Computed values

[r2SCAN+rVV10] Hf₂PbS₄Se₂Sn [Pmn2₁, No. 31]: cell volume per atom = 24.4 Å³ per atom
[r2SCAN] Ga₃Si₅Te₈Zr₈ [P-4m2, No. 115]: cell volume per atom = 23.3 Å³ per atom